Q: What does r2SCAN meta-GGA give for Co2 I5 N2 Ti9 in P-4m2, no. 115 (remark: the magnetic order is undecided)?
A: The magnetization M is 0.36 μB/atom.

Task: estimate the r2SCAN meta-GGA result for the titanium niobium vanadium oxide TiNbVO₆ in Pc, no. 7 (remark: the magnetic order is undecided).
Answer: magnetization M 0.22 μB/atom

Q: What does r2SCAN+rVV10 give for PdPt2P6 in Pbca?
A: The magnetization M is 0.00 μB/atom.

Q: What does r2SCAN+rVV10 give for the rubidium copper hafnium sulfide RbCuHfS₃ in Cmcm, no. 63?
A: The magnetization M is 0.00 μB/atom.

Task: estimate the r2SCAN meta-GGA result for Li2 Mg1 O24 Sc4 Si8 in C2/m, no. 12.
Answer: magnetization M 0.00 μB/atom

Task: estimate the r2SCAN+rVV10 result for In3 Sb1 Se2 in I4/mmm, no. 139.
Answer: magnetization M 0.00 μB/atom

Q: What does r2SCAN meta-GGA give for MgSnO2F2 in Pmma?
A: The magnetization M is 0.00 μB/atom.

Q: What does r2SCANh give for the bismuth titanium oxide Bi₂Ti₃O₉ in P2₁, no. 4?
A: The magnetization M is 0.00 μB/atom.

Q: What does r2SCAN meta-GGA give for the tin tantalum oxide Sn₃Ta₄O₁₃ in R3m, no. 160?
A: The magnetization M is 0.00 μB/atom.

Q: What does r2SCAN meta-GGA give for the calcium yttrium copper oxide Ca₅Y₃Cu₈O₁₆ in P4/mmm, no. 123?
A: The magnetization M is 0.00 μB/atom.

Task: estimate the r2SCAN+rVV10 result for I1 In1 Te1 Zn1 in R3m, no. 160.
Answer: magnetization M 0.00 μB/atom

Q: What does r2SCAN meta-GGA give for the calcium scandium boride CaScB₄ in P6/mmm, no. 191?
A: The magnetization M is 0.00 μB/atom.

Task: estimate the r2SCAN meta-GGA result for BeB4 in Im-3m.
Answer: magnetization M 0.00 μB/atom

Task: estimate the r2SCAN meta-GGA result for the yttrium iridium sulfide YIrS₃ in Pnma, no. 62.
Answer: magnetization M 0.00 μB/atom

Q: What does HSE06 hybrid DFT give for Cs2ZnPb in Cmcm?
A: The magnetization M is 0.00 μB/atom.

Q: What does r2SCAN meta-GGA give for the yttrium tantalum germanide Y₂Ta₃Ge₄ in P2₁/c, no. 14?
A: The magnetization M is 0.00 μB/atom.

Task: estimate the r2SCAN meta-GGA result for the niobium vanadium molybdenum selenide Nb₂VMoSe₆ in P6₃/mcm, no. 193.
Answer: magnetization M 0.30 μB/atom

Q: What does r2SCAN+U give for As2 Ba1 Mn2 O8 in R-3, no. 148?
A: The magnetization M is 0.00 μB/atom.

Q: What does HSE06+D3 give for (NO)(PF6) in Cm?
A: The magnetization M is 0.00 μB/atom.

Q: What does r2SCAN+rVV10 give for Au4SiSe4 in I-42m?
A: The magnetization M is 0.00 μB/atom.

Task: estimate the HSE06 hybrid DFT result for Hg2WO4 in C2/c.
Answer: magnetization M 0.00 μB/atom

Q: What does r2SCAN meta-GGA give for Hf1 S1 Te1 in C2/m, no. 12?
A: The magnetization M is 0.00 μB/atom.

Q: What does r2SCAN meta-GGA give for B8 N3 Sc6 V1 in P-3m1, no. 164?
A: The magnetization M is 0.00 μB/atom.

Q: What does r2SCAN meta-GGA give for Ag2BeSnS4 in I-4?
A: The magnetization M is 0.00 μB/atom.

Task: estimate the HSE06 hybrid DFT result for Ge3 O8 Ti1 in Cmmm, no. 65.
Answer: magnetization M 0.00 μB/atom

Q: What does r2SCAN meta-GGA give for Ti2O2N in Immm?
A: The magnetization M is 0.00 μB/atom.

Task: estimate the r2SCANh result for the niobium vanadium oxide NbVO₄ in P2/c, no. 13.
Answer: magnetization M 0.00 μB/atom

Task: estimate the HSE06 hybrid DFT result for Hg2Ga4GeSiP8 in P-42m.
Answer: magnetization M 0.00 μB/atom

Q: What does DFT (PBEsol) give for Ge1 N1 Ti2 Zr1 in Cmcm, no. 63?
A: The magnetization M is 0.00 μB/atom.

Task: estimate the r2SCAN+rVV10 result for C₁₂H₁₁BNF₃ in P1, no. 1.
Answer: magnetization M 0.00 μB/atom

Task: estimate the DFT (PBEsol) result for the scandium titanium boride ScTiB₄ in Pmma, no. 51.
Answer: magnetization M 0.00 μB/atom

Q: What does r2SCAN+U give for SrMn(CO3)2 in P-1?
A: The magnetization M is 0.00 μB/atom.